| Formula | Symmetry | System | Functional | Remark | Result |
|---|---|---|---|---|---|
| Cs6W2O9 | Fm-3m | - | r2SCANh | - | computed band gap E<sub>g</sub> 2.78 eV |
| triclinic Mg<sub>2</sub>Be<sub>6</sub>Te<sub>3</sub>Se<sub>5</sub> | P1 | - | r2SCAN+rVV10 | - | formation energy per atom -0.85 eV per atom |
| monoclinic Mg<sub>3</sub>Sc<sub>6</sub>Hf<sub>2</sub>Te<sub>16</sub> | C2/m | - | r2SCAN+rVV10 | - | mean atomic volume 29.4 Å^3/atom |
| HfTi3N4 | I4/mmm | - | DFT (r2SCAN) | - | compression modulus 286 GPa |
| hexagonal Hf<sub>2</sub>Ti<sub>2</sub>Nb<sub>2</sub>CdB<sub>10</sub>O<sub>2</sub> | P-6m2 | - | DFT (r2SCAN) | - | computed band gap E<sub>g</sub> 0.00 eV |
| orthorhombic InBrCl<sub>2</sub> | Cccm | - | r2SCAN+rVV10, averaged at 300 K | - | direction-averaged hole mass 1.65 m₀ |
| La16RuBi11Te4 | I4/mmm | (100) surface | DFT (r2SCAN) | on the La8RuBi7 side of (100), next to La and Ru | dissociative adsorption barrier of gas-phase N<sub>2</sub> (r2SCAN) 0.17 eV; r2SCAN activation energy for dissociation of adsorbed N<sub>2</sub> 0.55 eV; transition-state energy E<sub>TS</sub> for dissociative adsorption of N<sub>2</sub> (r²SCAN) 0.17 eV; adsorption energy ΔE<sub>ads</sub> of N<sub>2</sub> dissociated into neighboring fragments, calculated with r2SCAN -2.15 eV |
| orthorhombic MgHgSe<sub>2</sub> | Pmn2<sub>1</sub> | - | r2SCAN+rVV10 | - | net magnetization 0.00 μ_B/atom |
| monoclinic Hg<sub>5</sub>Cd<sub>5</sub>Te<sub>2</sub>S<sub>8</sub> | P2<sub>1</sub> | - | r2SCAN+rVV10 | - | mean atomic volume 26.9 Å^3/atom |
| cubic MnCu<sub>3</sub> | Pm-3m | - | DFT (r2SCAN) | - | compression modulus 136 GPa |
| trigonal Na<sub>3</sub>Fe<sub>2</sub>Co<sub>10</sub>As<sub>36</sub> | P-3 | - | DFT (r2SCAN) | - | crystallographic density D<sub>x</sub> 6.83 g/cc; formation energy ΔE<sub>cp</sub> relative to the most competing phases 4 meV per atom; atomization energy per atom 3.49 eV per atom; DOS(E<sub>F</sub>) 0.30 per eV per atom |
| BaCoS2 | P21/m | - | hybrid DFT (HSE06) | - | computed band gap E<sub>g</sub> 2.13 eV |
| rhombohedral MoB<sub>6</sub>O<sub>12</sub> | R-3 | - | r2SCAN+rVV10 | - | crystallographic density D<sub>x</sub> 2.48 g/cc; formation energy ΔE<sub>cp</sub> relative to the most competing phases 103 meV per atom; atomization energy per atom 6.48 eV per atom |
| Mg2Ti3Pd17Au6 | P4/mmm | - | DFT (r2SCAN) | - | formation energy per atom -0.47 eV per atom |
| Ta4Ga2C3 | P-3m1 | (01-13) surface | DFT (r2SCAN) | - | work function 3.79 eV |
| Ni12Au2HgSn5 | Fmm2 | - | r2SCAN+rVV10 | - | crystallographic density D<sub>x</sub> 11.04 g/cc; formation energy ΔE<sub>cp</sub> relative to the most competing phases 62 meV per atom; atomization energy per atom 4.33 eV per atom; DOS(E<sub>F</sub>) 0.51 per eV per atom |
| tetragonal SiOS<sub>3</sub> | I-4 | - | r2SCAN+rVV10 | - | formation energy per atom -1.04 eV per atom |
| monoclinic Ge<sub>2</sub>Sb<sub>2</sub>O<sub>9</sub> | C2/c | - | DD-r2SCANH with spin-orbit coupling | - | offset of the lowest direct gap above the band gap computed with DD-r²SCANH 0.05 eV |
| Li2MgSnSe4 | I-4 | - | r2SCAN+rVV10 | - | net magnetization 0.00 μ_B/atom |
| Cd(OH)Cl | P-3m1 | - | DFT (r2SCAN) | - | compression modulus 23 GPa |
| trigonal Mo<sub>3</sub>NH<sub>3</sub>(0001) | P-3m1 | - | DFT (r2SCAN) | - | work function 4.11 eV |
| hexagonal CaPd<sub>2</sub>Sn | P6<sub>3</sub>/mmc | - | DFT (r2SCAN) | - | mean atomic volume 20.6 Å^3/atom |
| orthorhombic AlZr<sub>3</sub>Ge<sub>2</sub>Te<sub>3</sub>(010) | Pmmn | - | DFT (r2SCAN) | on (010), with the saddle 0.04 eV below the gas | dissociative adsorption barrier of gas-phase H<sub>2</sub> (r2SCAN) 0 eV |
| MgAl2SnN4 | Pmn21 | - | hybrid DFT (HSE06) | - | computed band gap E<sub>g</sub> 3.61 eV |